First-principles data

Crystal & Symmetry & Theory & Lattice parameter a [Å] & Unit-cell edge length c [Å] \\
\hline
hexagonal Tl6FeO4 & P6_3mc, no. 186 & PBE+U & 11.19 & 5.547 \\